Calculated properties

Compound	Symmetry	System	Functional	Remark	E_vac − E_CBM [eV]	expt.
AgP3O8	C2/m	(110) surface plane, 8.2 Å film	DFT-HSE06	-	2.5	-
SrS3	Aea2	(100) surface plane, 16.9 Å film	DFT-PBEsol	-	3.5	-
In2GaAl2As5	Imm2	(010) surface, 6.2 Å film	DFT-r2SCAN	-	4.8	-
Na2LiRhH6	Fm-3m	(110) surface plane, 7.6 Å film	DFT (LDA)	-	3.0	-
AsP	P21/m	2D slab, 2 layers	r2SCAN+D4	-	4.3	-
CuV2O6	P-1	(110) surface plane, 9.6 Å film	DFT-PBEsol	-	7.4	-
In5PAs2Sb2	Imm2	(100) surface plane, 6.6 Å film	HISS+SOC	-	4.4	-
Hf2ZrSnS8	Pm	2D slab, 1 layer	HSE03	-	5.5	-
YSc2In2N5	I4/mmm	(110) surface plane, 4.6 Å film	DFT-r2SCAN	-	3.4	-
Ga2Al3As3Sb2	Imm2	(100) surface plane, 4.1 Å film	MS-B86bl	-	3.7	-
Ti2GeO6	P42/mnm	(001) surface plane, 17.6 Å film	DFT (LDA)	-	5.0	-
WMoS2Se2	P2/m	sheet, 2 layers	MS1	-	3.5	-
Sb2Se3	P21/m	(010) surface plane, 8.0 Å film	HISS	-	3.7	Sb2Se3 (Pnma): electron affinity 4.15 eV
LaVO3	Pnma	(100) surface, 8.2 Å film	DFT-HSE06	not the ground state; doubtful	2.3	-
Rb3Li2I5	Immm	(010) surface plane, 6.1 Å film	DFT-r2SCAN	-	1.5	-
KCuTe	P-6m2	(11-20) surface plane, 11.0 Å film	HLE16	-	2.6	-
Cd4HgS4Se	Cm	(010) surface plane, 4.2 Å film	DFT-r2SCAN	-	3.9	-
In7GaSe8	Cm	2D slab, 1 layer	HSE12s+SOC	doubtful	4.0	-
BaMgO2	Pnma	(001) surface plane, 18.0 Å film	DFT-HSE06	-	1.4	-
Sc6TeO12	R-3	(11-20) surface plane, 9.2 Å film	DFT-r2SCAN	-	1.7	-
BaSrSi	F-43m	(110) surface plane, 10.9 Å film	N12-SX	-	2.0	-
InGa4PAs4	R3m	(11-20) surface, 6.0 Å film	DFT-PBEsol	-	4.8	-
NaP	-	(001) thin film, about 10 Å thick, with Li for the outermost Na	DFT (LDA)	-	2.5	-
CdZnSe2	Pmn21	(100) surface, 6.2 Å film	rev-vdW-DF2	-	4.2	-
MgCdZnTe3	Cm	(010) surface plane, 4.5 Å film	mBEEF	-	3.2	-
BaSnNb2O8	C2/m	(100) surface plane, 13.5 Å film	DFT-HSE06	-	4.0	-
BiSeBr	P63mc	2D slab, 4 layers	PBEsol+D3(BJ)	doubtful	5.7	-
Fr5Br4I	Immm	(100) surface, 5.2 Å film	HSEsol	-	1.4	-
TiNbO4	Pmma	(100) surface plane, 5.8 Å film	DFT-r2SCAN	-	3.9	-
CsBiSTe	R3m	(11-20) surface plane, 13.0 Å film	DFT-r2SCAN	-	2.3	-
NaCaClBr2	Cmcm	(100) surface plane, 6.2 Å film	DFT-PBEsol	-	1.9	-
VPt3S4Se4	Pm	2D slab, 1 layer	r2SCAN+D3(BJ)	doubtful	5.3	-